{"compound": "α-Al2O3", "space_group": "R-3c", "system": "N on O's site next to Zn on Al's site, in its lowest form at each charge", "method": "r²SCAN", "remark": "the supercell may bias an open shell's anisotropy; not checked against measurements", "rate of change of formation energy with (001) in-plane biaxial tensile strain at charge 0 [meV/%]": -172, "rate of change of the formation energy with uniaxial-stress tensile strain along [100], q = 0, lowest value over orientations [meV/%]": -92, "strain derivative of the defect formation energy for uniaxial stress along [100] (tensile strain positive), charge state 0, maximum over defect orientations [meV/%]": -44}
{"compound": "polar orthorhombic Hf0.5Zr0.5O2 (space group 29) with a cation-site Sn fraction of 6.25%", "system": "uniform switching through the tetragonal structure, (001) film, ε_biax = +2%, one quasirandom Hf15Zr15Sn2O64 cell", "method": "r²SCAN+rVV10", "remark": "the tetragonal structure is no minimum here, so the path may pass by others", "mean anion travel with respect to the cation sublattice [Å]": 0.494, "effective charge per anion over the polarisation reversal path [e]": -1.86}
{"compound": "the reaction SiH4* → SiH3* + H* on Si-terminated C54-TiSi2(111) precovered with 10.3 CH3 per nm²", "system": "1.36 nm² cell", "method": "harmonic transition-state theory on r²SCAN+rVV10//rev-vdW-DF2", "remark": "the same calculation in rev-vdW-DF2 missed its lab check on clean surfaces' barriers; the surface itself rearranges; the layer has a lower arrangement that the search missed; may include a further rebuilding of the surface", "log10(k1/s⁻¹), forward step, T = 200 °C": 2.1, "log10(k1/s⁻¹), forward step, T = 300 °C": 3.4, "log10(k1/s⁻¹), forward step, T = 400 °C": 4.4}
{"compound": "bare Ru(0001)", "system": "band of the antisymmetric C-H stretch of CH2 bonded to N and Ru (one mode per cell) at the reacting site after the step NMe2* → MeN=CH2* + H* (earlier: NMe2 is adsorbed alone), 1.0 nm² cell", "method": "rev-vdW-DF2", "remark": "such values missed their lab check in r2SCAN+rVV10; the product may have lower forms", "harmonic vibrational wavenumber ν̃ [cm^-1]": 2918}